hexagonal Y$_3$FeAl$_3$Si$_2$ (yttrium iron aluminum silicide) (P-62m, hexagonal) / PBEsol, Reuss's bound at 300 K / B$_R$ (300 K, PBEsol) 94.7 GPa